Simulation summary

Ga3Al2N4P in R3m by HSE06 -> ΔEf -0.69 eV per atom
L21 MnCu2Al by vdW-DF-C09 -> ΔEf -0.11 eV per atom
Rb2K3NaF6 in C2, monoclinic by r2SCAN -> CBM effective mass 0.55 m_0
BeHgMg2Se4 in R3m by evGW0@PBEsol -> theoretical VBM–CBM gap 1.65 eV
Zr2Co2Zn in C2/m, monoclinic by PET-OMat-S (machine-learned potential) -> maximum phonon frequency at Γ (simulation cell) 258.6 cm^-1
SiCN2 in Pmn2_1, orthorhombic, (001) plane strained biaxially by +1% by r2SCAN -> lowest q = 0 optical phonon frequency ν_opt (minus sign if imaginary) 135.8 cm^-1, average electronic part of the relative permittivity 5.135, orientationally averaged refractive index in the long-wavelength limit 2.266
Sc2PbZrO6 in R3, rhombohedral by PBEsol -> ΔEf -3.03 eV per atom
BaPt3Ga4 in P4/mmm, tetragonal by PET-OMAD-S (machine-learned potential) (remark: without LO-TO splitting) -> top zone-centre optical mode 189 cm^-1
Ca2C3 in Pnnm, orthorhombic by PBEsol+D3(BJ) -> theoretical smallest valence-to-conduction band gap at the same k-point 1.893 eV
K2Li2SnSe4 in C2/m by HSE12 -> theoretical VBM–CBM gap 1.45 eV
BeZn4S5 in I-4m2, tetragonal, (001) plane strained biaxially by -1.2% by r2SCAN -> lattice parameter along the a axis 3.681 angstrom, c 26.98 angstrom, calculated density 3.914 g/cm³, mean NN distance 2.267 angstrom, shortest bond length from Be to its first coordination sphere 2.162 angstrom, distance from beryllium to the furthest atom in its first coordination sphere 2.162 angstrom
Li2LuAlO4 in I-42m, tetragonal by r2SCAN -> CBM effective mass 0.43 m_0
KRbTe in F-43m, cubic by r²SCAN+rVV10 (remark: doubtful) -> harmonic mean of the directional hole effective masses 2.509 m_0
γ-H4NBr in P4/nmm, +1.5% uniaxial strain along [100] by B3LYP -> theoretical VBM–CBM gap 5.87 eV
In2CuO4 in I4/mmm by MACE-MPA-0 (machine-learned potential) -> ΔEf -0.98 eV per atom
Ga4Si in I4/m, tetragonal by HSE06 -> average DOS within approximately ±0.2 eV of the Fermi level 0.365 states/eV per atom
RhNi2Zn3 in P4/mmm by r2SCAN -> ρph(300 K) in the ab plane 6.028 μΩ·cm, 300 K lattice-scattering resistivity along c 8.146 μΩ·cm, λep 0.124, electron mean free path λ (300 K) 23.02 nm
AuPbTeF in P4/nmm, at 6 GPa by PBEsol (remark: doubtful: two programs disagree under PBEsol) -> average electronic part of the relative permittivity 17.74, orientationally averaged refractive index in the long-wavelength limit 4.212
aluminium monosulfide in P6_3/mmc, hexagonal, constrained to the GaS lattice by PET-OMat-S+D3(BJ) (machine-learned potential) -> lowest q = 0 optical phonon frequency ν_opt (minus sign if imaginary) 37.78 cm^-1
ordered GaP0.5As0.25Sb0.25 in P-4m2, tetragonal by LDA -> atomic volume 22.4 A^3/atom
CaMgZn2Al in I-4m2, tetragonal, under biaxial strain of +1.5% in the (001) plane, other dimensions fixed by PBEsol -> lowest q = 0 optical phonon frequency ν_opt (minus sign if imaginary) 98.73 cm^-1
LiCa2NSe in P4/mmm, tetragonal by DD-RSH-CAM -> theoretical VBM–CBM gap 2.28 eV
LiBaAlSb2 in I-4m2 by r2SCAN -> CBM effective mass 0.31 m_0
IrRhAl4 in C2/m, monoclinic by r²SCAN+SOC -> theoretical VBM–CBM gap 0.00 eV
ordered BaTeSe1.5S0.5 in Fmm2, orthorhombic by r2SCAN -> average DOS within approximately ±0.4 eV of the Fermi level 0.176 states/eV per atom, maximum phonon frequency at Γ (simulation cell) 188.9 cm^-1
SnGeAs2 in I-42d by PBEsol -> atomic volume 23.9 A^3/atom
Na2MoF5 in P4/mmm by PET-OMat-S (machine-learned potential) (remark: not the ground state) -> atomic volume 18.1 A^3/atom
rutile tin(IV) oxide, shear strain of +4.5% between the [100] and [001] directions by r2SCAN -> mean NN distance 2.052 angstrom, shortest bond length from Sn to its first coordination sphere 2.052 angstrom, distance from tin to the furthest atom in its first coordination sphere 2.089 angstrom
In5As3Sb2 in Imm2 by PET-MAD-S 1.6 (machine-learned potential) -> ΔEf -0.31 eV per atom
Ca4MgTe2S3 in Imm2, orthorhombic by HSE06 -> calculated density 3.453 g/cm³, mean NN distance 2.842 angstrom, lattice parameter along the a axis 4.109 angstrom, b-axis length 6.024 angstrom, c 20.83 angstrom, mean separation ⟨d⟩ between sulfur and its 6 closest neighbors 2.908 angstrom
NaLi3B2F10 in C2/m, +1% biaxial strain in the (001) plane, other dimensions held by PET-OMat-S (machine-learned potential) -> lowest q = 0 optical phonon frequency ν_opt (minus sign if imaginary) -101.9 cm^-1
double perovskite LiLa2NbO6 by PBEsol (remark: doubtful) -> harmonic mean of the directional hole effective masses 2.357 m_0